We ran r2SCAN on [1-210](10-15) STGB of hcp Ti (remark: not checked against measurements; r2SCAN puts another bulk phase lower) and found that its work of separation to the crystal's plain, relaxed faces is 3.38 J/m².